Calculated properties

Q: What does DFT (PBEsol) give for a (11-20)-oriented surface of Ni2CoSr (#166) (4.0 Å thick film)?
A: The work function is 3.89 eV.

Q: What does DFT (PBEsol) give for a (001)-oriented surface of InPt3Rh (#63) (5.9 Å thick film)?
A: The work function is 5.20 eV.

Task: estimate the SOGGA result for a (101)-oriented surface of Hf5Te4 (#87) (14.1 Å thick film).
Answer: work function 3.67 eV

Task: estimate the r2SCAN meta-GGA result for a (110)-oriented surface of InNiY2 (#123) (12.0 Å thick film).
Answer: work function 3.38 eV